{"compound": "B6Ba2O12Pb", "space_group": "#148", "method": "DD-PBE0", "theoretical widest DOS gap near the Fermi level EF [eV]": 6.844, "theoretical gap between the highest occupied and lowest unoccupied levels [eV]": 6.844}